HSE03 run on Ta2S3 (110) in P21/m, 11.4-Å-thick slab (remark: doubtful: the gap is so narrow that the bands may be crossed or inverted) finished: calculated minimum direct band gap = 0.111 eV
v2-sregTM run on CaAu6Si2 in P4/mmm finished: electronic DOS in a window of about ±0.4 eV centered on the Fermi energy = 0.300 states/eV per atom
MS1 run on In8PAs3Sb4 in R3m, neutral antisite Sb on the As sublattice (site 2 of 3), 48 atoms per supercell finished: calculated E_LUMO − E_HOMO = 0.000 eV
GGA-PBEsol run on MgBiS2Br (100) in C2/m, 12.6-Å-thick slab finished: calculated electronic band gap = 1.26 eV
optPBE-vdW run on durangite (NaAlAsO4F), (010) surface, 8.5-Å-thick slab (remark: doubtful: it includes the strain energy of another functional's geometry) finished: surface energy per unit area = 2.25 J/m2
r²SCAN run on SiO2 in C2/c, vanadium at the Si position (site 1 of 2), 8.33% V substitution finished: calculated E_LUMO − E_HOMO = 0.756 eV
GGA-PBEsol run on Au3Sn2Bi (100) in P21/m, 14.4-Å-thick slab (remark: doubtful) finished: electronic DOS in a window of about ±0.2 eV centered on the Fermi energy = 0.402 states/eV per atom
GGA-PBEsol run on TaCo4Ga3 (100) in I4/mmm, 6.1-Å-thick slab finished: work function φ = 4.87 eV
GGA-PBEsol run on Mo2Si in I4/mcm, Cr substituting for Mo, 1 in 16 finished: energy of substitution = 0.46 eV
MACE-MPA-0 (machine-learned potential) run on Al2TaNbO8 in Cm, neutral Al-site vacancy (site 1 of 2), pure-element reservoirs, 36-atom supercell finished: formation energy E_f = 11.46 eV
HSE run on Pt6Zn8Al (0001) in R-3, 10.3-Å-thick slab (remark: doubtful: it includes the strain energy of another functional's geometry) finished: surface energy per unit area = 1.17 J/m2
rVV10 run on Sb4S3SeTe2 in R3m, I at the S position (site 2 of 3), 16.7% I substitution finished: lattice parameter along the a axis = 4.130 angstrom, unit-cell edge length c = 59.94 angstrom, avg. dopant–NN distance (3 neighbors) = 3.238 angstrom, change in average atomic volume = 3.979 %
r2SCAN+D3(BJ) run on zircon-type ZrSiO4, vanadium at the Zr position, substitution level 1/8 finished: total magnetic moment per cell = 1 Bohr magnetons, maximum spin magnetic moment on a single atom = 0.964 Bohr magnetons
r²SCAN run on Na2MnGeO4 in Pc, Sb at the Mn position, substitution level 1/4 finished: lattice parameter along the a axis = 5.332 angstrom, lattice parameter b = 6.012 angstrom, unit-cell edge length c = 8.874 angstrom, avg. dopant–NN distance (4 neighbors) = 2.219 angstrom, change in average atomic volume = 2.381 %
DFT-LDA run on YSc2AlC in P4/mmm, neutral Al self-interstitial, 30 atoms per supercell finished: electronic DOS in a window of about ±0.4 eV centered on the Fermi energy = 0.462 states/eV per atom
HSE run on Au4Cu3 (100) in I4/mmm, 4.4-Å-thick slab finished: work function φ = 4.55 eV